First-principles data

- bare, unpassivated (110) RuAl, surface Ru atom (bonded to 6 Al and 4 Ru, and to Br of the adsorbate; 0.1 Å above the adsorbate-free surface's top heavy atom) beside intact adsorbed HBr, surface concentration Γ = 1.00 nm⁻²: RPBE ΔSCF on r²SCAN+rVV10 geometries (remark: its lab check passed, but had no case like this; its calibration, in a metal, may not carry over; at best metastable, as a reacted form is lower) binding energy of the Ru 3d5/2 photoemission line (zero at the Fermi level, calibrated using one measured line) 278.77 eV
- cubic Mo (space group Im3̄m), freestanding 1.82-nm-thick (111)-oriented thin film, [12̄1] transport, 20 ML slab, 300 K: PBEsol + non-self-consistent spin-orbit coupling on rescaled r²SCAN geometries (remark: not checked against measurements) ballistic-limit G/W (chemical potential shift Δμ = -0.2 eV) 11.8 G₀/nm, ballistic-limit G/W (chemical potential shift Δμ = -0.1 eV) 9.91 G₀/nm, ballistic-limit G/W (chemical potential shift Δμ = +0.1 eV) 9.40 G₀/nm, ballistic-limit G/W (chemical potential shift Δμ = +0.2 eV) 10.6 G₀/nm
- NiAl (110) surface, bare before adsorption, with 1.1 × 10¹⁴ F atoms/cm² adsorbed, 0.92 nm² surface cell: r²SCAN+rVV10 Q_Bader (mean) of added F bound to 1 Al -0.89 e, mean length of the F-Al bonds formed by added F with Al coordination number 1 1.681 Å
- clean (111) facet of Cu, tetrakis(ethylmethylamido)hafnium adsorbed on a full inhibitor layer of 3-hexyne (bound by hexyne → C6H9* + ½ H2; 2.7 per nm²), 10 Pa gas pressure, 1.48 nm² cell: transition-state theory on r²SCAN+rVV10 (remark: not checked against measurements; with estimated vibrations) log10 of the equilibrium fractional coverage by the intact molecule at 250 °C, ignoring reactions -9.7
- amorphous In-Ga-Zn oxide (In:Ga:Zn = 2:3:1), O atom (neighbours Zn at 1.95 Å (which has 4 O), In at 2.11 Å (5 O), In at 2.15 Å (5 O), In at 2.22 Å (6 O); 3.22 Å from the defect) at an O vacancy (charge +1; the missing O was bonded to 2 In, 1 Ga and 1 Zn; nearest metals In at 1.9 Å, Zn at 2.2 Å, In at 2.4 Å, Ga at 2.6 Å and Ga at 3.7 Å): HSE06 on r²SCAN geometries (remark: not checked against measurements; a learned potential made the glass; it may ionize in a larger cell; this form is never the stable one in HSE06) ¹⁷O isotropic hyperfine coupling constant -56.5 MHz, ¹⁷O hyperfine tensor eigenvalue closest to zero -47.6 MHz, ¹⁷O hyperfine principal value (intermediate in magnitude) -47.9 MHz, principal ¹⁷O HFCC (largest in magnitude) -74.0 MHz
- diamond cubic Si (space group Fd-3m), B on Si's site next to Zn on Si's site, charge 0, spin 1/2, about Cs symmetry, nucleus: Si with 4 Si at 2.36 to 2.37 Å, 3.81 Å from the atom with the most spin, mean of 2 alike, the lower in isotropic coupling's size of 2 such: r²SCAN on HSE06 geometries (remark: the ground state is unsure; probably depends on the cell's size; the isotropic part lacks core polarization) isotropic hyperfine constant a(²⁹Si) -7.58 MHz, ²⁹Si anisotropic HFCC A_aniso (A∥ = A_iso + 2A_aniso) -2.78 MHz
- tetragonal (P42/nmc) HfO2 with Mg on 6.25% of the cation sites and compensating vacancies on 3.12% of the O sites, stress-free, one quasi-random Hf30Mg2O62 cell: r²SCAN+rVV10 (remark: the tetragonal cell is distorted, and is tetragonal only on average) average Born effective charge of Mg 2.25 e, average Born effective charge of Hf 5.16 e, average Born effective charge of O -2.57 e
- gas-phase reaction SiMe3(NEt2) + NH3 → SiMe3(NH2) + HNEt2: transition-state theory on ωB97M-V//PBE0-D3(BJ) (remark: not checked against measurements; the barrier from the reactants' complex may be much higher) log10 k_eff (s⁻¹) per molecule at 100 Pa co-reactant pressure and 200 °C -14.1, log10 k_eff (s⁻¹) per molecule at 100 Pa co-reactant pressure and 300 °C -11.4, log10 k_eff (s⁻¹) per molecule at 100 Pa co-reactant pressure and 400 °C -9.4
- gas-phase dissociative ionization e⁻ + Si(SiMe3)Cl2 → SiCl2 + SiMe3⁺ + 2 e⁻: PBE0-D3(BJ)//ωB97X-D3(BJ) (remark: not checked against measurements) thermochemical threshold at 0 K 8.18 eV
- amorphous In-Ga-Zn-O (In:Ga:Zn = 10:1:1), In atom (bonded to 4 O; 2.98 Å from the defect) at an O vacancy (charge +2; the missing O was bonded to 3 In; nearest metals In at 2.3 Å, In at 2.5 Å, In at 3.0 Å, In at 3.2 Å and In at 3.5 Å): LAK on r²SCAN geometries (remark: such values missed their lab check, which had only other elements; a learned potential made the glass; the sign means little, as η is near 1) C_Q(¹¹⁵In) -217 MHz
- isolated slab with 8 metal-atom layers built from bulk ferroelectric Pca21 HfO₂ in the (101) orientation, polar direction c, strained +3% along both in-plane directions, compensating ions added per 39 Å² cell: 1 OH⁻ on the positive side, 1 H⁺ on the negative side: r²SCAN+rVV10 (remark: not checked against measurements) average metal–oxygen bond distance for O bonded to 2 cations at the positively poled surface 1.98 Å, average Bader charge of 2-fold coordinated O on the positive polar surface -1.23 e, average metal–oxygen bond distance for O bonded to 3 cations at the positively poled surface 2.12 Å, average Bader charge of 3-fold coordinated O on the positive polar surface -1.31 e, average cation–OH bond length for 1-fold coordinated OH on the positive polar surface 1.93 Å, average Bader charge q_B of OH attached to 1 cation on the positively polarised face -0.63 e
- amorphous Al₂O₃ with 7.2 OH per 100 Å² of surface, reaction WOCl4 → WOCl3* + Cl* (with one of the surface's O pulled off it and onto the W in the product's settled form), 10 Pa gas pressure, 1.11 nm² cell: transition-state theory on optB88-vdW//r²SCAN+rVV10 (remark: r2SCAN+rVV10 missed its lab check on sticking probabilities; a higher saddle may lie on the way; includes a surface proton's move; one patch of a glass that a learned potential made; other bonds change too; the product can fall back, so it assumes a further step that takes 1 s; the slab has a lower form; with estimated vibrations) log₁₀ of the net reaction rate per surface site (s⁻¹) at 150 °C, side reactions ignored 3.9, log₁₀ of the net reaction rate per surface site (s⁻¹) at 250 °C, side reactions ignored 3.6, log₁₀ of the net reaction rate per surface site (s⁻¹) at 350 °C, side reactions ignored 1.5, log₁₀ of the net reaction rate per surface site (s⁻¹) at 450 °C, side reactions ignored -0.8
- β-Ga₂O₃(010) slab with a fluorinated surface holding 11.6 F per nm², reaction Ga* + 3 F* + HNMe2(g) → Ga vacancy + GaF2(NMe2)(g) + HF(g) at a top Ga atom (originally bonded to 3 F and 2 O), 1.37 nm² surface cell: HSE06-D3(BJ)//r²SCAN+rVV10 (remark: r2SCAN+rVV10 missed its lab check on which materials etch; the surface is metastable, as it has a lower form) overall reaction energy, normalized per atom removed 4.54 eV
- K interstitial in a-SiOCN with 11% H, charge +1, Fermi level at the gap centre, ⟨lowest-energy site⟩ averaged over the simulation cells: HSE06 on r²SCAN geometries (remark: not checked against measurements; the glass is a bond-switching model) solution energy relative to an isolated K atom -2.55 eV
- hydrogen-covered 4H-SiC(0001), reaction CH3(g) + H* → CH4(g) (abstraction by a radical) at a surface Si atom, 0.98 nm² surface cell: transition-state theory on RPBE//r²SCAN+rVV10 (remark: r2SCAN+rVV10 missed its lab check on barriers) decadic logarithm of the rate per available site in 1/s, from the gas phase over the barrier, at 1 Torr and 1100 °C 3.5, decadic logarithm of the rate per available site in 1/s, from the gas phase over the barrier, at 1 Torr and 1350 °C 3.8, decadic logarithm of the rate per available site in 1/s, from the gas phase over the barrier, at 1 Torr and 1600 °C 4.0
- AlN (wurtzite), Yb content 16.7% of cation sites, zero stress, one Al₄₀Yb₈N₄₈ special quasirandom structure (SQS): r²SCAN+rVV10 ECN(Al) 4.0, average length of bonds to Al 1.904 Å, ECN(Yb) 4.0, average length of bonds to Yb 2.168 Å, ECN(N) 3.7, average length of bonds to N 1.922 Å
- a-InGaZnO₄ cooled at a rate of 270 × 10¹² K/s, O atom (bonded to 1 In and 2 Ga; 3.18 Å from the defect) at an O vacancy (charge +2; the missing O was bonded to 1 In, 1 Ga and 2 Zn; nearest metals Ga at 2.2 Å, In at 2.4 Å, Zn at 2.7 Å, Zn at 2.9 Å and Ga at 3.3 Å): HSE06 on r²SCAN geometries (remark: such values missed their lab check; a learned potential made the glass) ¹⁷O NMR quadrupolar coupling parameter C_Q 5.47 MHz
- one silicon atom replacing a host atom in the outermost atomic plane of the stepped (211) face of rhodium: rev-vdW-DF2 height of the silicon atom over the uppermost atoms of the pristine surface -0.19 Å, Si off-centering distance 0.20 Å, Si–Rh nearest-neighbour distance 2.46 Å, net Bader charge of Si 0.54 e, largest host-lattice atomic displacement u_max 0.07 Å
- clean Ge(001)-2×1, strained by −3.0% in its plane, neutral P atom on Ge's site, 1.20 nm² cell: rev-vdW-DF2//r²SCAN+rVV10 (remark: r2SCAN+rVV10 missed its lab check) sixth-layer segregation energy, referenced to the ninth layer, negative if favourable -0.13 eV
- one O₂ molecule on freestanding O-doped porous monolayer h-BN (one N and the three adjacent atoms removed, O substituting for the 6 rim atoms), noncovalently adsorbed: RPBE-D3(0) on r²SCAN+rVV10 geometries M_tot (spin) 2 μ_B
- near-interface trivalent germanium (two Ge back bonds, one O back bond), GeO₂ on Ge(001), 0.9 Å into the Ge from interface 1, total charge 0, reaction: Ge-H → H in one of that atom's back bonds: HSE06 hybrid DFT (remark: one path at one site in one model; the bonds that change differ from those named; not checked against measurements) forward activation energy 1.40 eV, back-reaction barrier, E_b,rev 0.61 eV, reaction energy (negative = exothermic) 0.78 eV
- an isolated pair of neutral Zr and Ag atoms, lowest electronic state found, relative to the separate atoms: scalar-relativistic CCSD(T) (remark: not checked against measurements) interaction potential at an internuclear distance of 0.4 Å 5305.9 eV, interaction potential at an internuclear distance of 0.45 Å 3742.2 eV, interaction potential at an internuclear distance of 0.5 Å 2727.7 eV, interaction potential at an internuclear distance of 0.6 Å 1560.7 eV, interaction potential at an internuclear distance of 0.7 Å 932.2 eV, interaction potential at an internuclear distance of 0.8 Å 552.8 eV
- dehydrated amorphous SiO₂ surface exposing strained silicon atoms and bearing 1.4 free OH groups per square nanometer, surface O atom (bonded to Si, and to C of the adsorbate; 1.8 Å below the adsorbate-free surface's top heavy atom) beside reacted CF2 (inserted into a surface Si-O bond), surface concentration Γ = 0.69 nm⁻²: PBEsol ΔSCF on r²SCAN+rVV10 geometries (remark: its lab check passed, but had no case like this; one small patch, and a learned potential made the glass; the surface is metastable, as it has a lower form; other products may be lower) oxygen 1s ionisation energy referred to the adsorbate-free surface's vacuum level after calibration against a single measured line 538.81 eV, O 1s core-level shift with respect to the substrate line 0.63 eV
- amorphous In-Ga-Zn oxide (In:Ga:Zn = 5:1:6), O atom (neighbours Zn at 1.91 Å (which has 4 O), Zn at 1.98 Å (4 O), In at 2.10 Å (4 O); 1.74 Å from the defect) at an O vacancy (charge +2; the missing O was bonded to 2 In and 2 Zn; nearest metals In at 2.2 Å, Zn at 2.2 Å, Zn at 2.2 Å, In at 2.3 Å and Zn at 3.6 Å), 1 eV broadening, energy scale calibrated to ZnO's measured peak: LAK with a full core hole on r²SCAN geometries (remark: such values missed their lab check; a learned potential made the glass; includes a lasting rearrangement of the glass) rising-edge energy at 0.25 Mb in the O K-edge absorption spectrum 531.26 eV, centre of gravity of the oxygen K-edge X-ray absorption spectrum over 528–548 eV 538.29 eV, photon energy of the 1st of 4 absorption maxima at the oxygen K edge 533.0 eV, position of the 2nd of 4 oxygen K-edge absorption peaks 539.8 eV, oxygen K-edge NEXAFS peak position (3rd peak out of 4) 541.7 eV, photon energy of the 4th of 4 absorption maxima at the oxygen K edge 544.6 eV